{"formula": "CuRbO₂", "sg": "C2/c", "case": "(100)-oriented surface, 9.6 Å thick film", "xc": "r²SCAN", "electron affinity [eV]": 4.63}
{"formula": "ReLaK₂N₄", "sg": "I4̄", "case": "(100)-oriented surface, 15.2 Å thick film", "xc": "optPBE-vdW", "electron affinity [eV]": 2.25}
{"formula": "FeAsSe", "sg": "P2₁/c", "case": "(010)-oriented surface, 11.6 Å thick film", "xc": "HLE16", "electron affinity [eV]": 5.71}
{"formula": "IrPTe", "sg": "P2₁/c", "case": "(001)-oriented surface, 12.1 Å thick film", "xc": "HSE", "electron affinity [eV]": 4.50}
{"formula": "MgHgSe2", "sg": "I-42d", "case": "(110) surface, 4.2 Å film", "xc": "r²SCAN", "electron affinity [eV]": 3.79}
{"formula": "CdSn5O6", "sg": "Pm", "case": "sheet, 2 layers", "xc": "rev-vdW-DF2", "remark": "doubtful", "electron affinity [eV]": 3.59}
{"formula": "ordered Ga₀.₂Al₀.₈N", "sg": "I4̄", "case": "(100)-oriented surface, 10.4 Å thick film", "xc": "LDA", "electron affinity [eV]": 5.22}
{"formula": "Zn₂NBr", "sg": "Pna2₁", "case": "(100)-oriented surface, 12.4 Å thick film", "xc": "HISS+SOC", "electron affinity [eV]": 3.37}